At the r2SCAN meta-GGA level, Al3CuY3 (space group C2/m) shows a N(EF) of 0.63 per eV per atom.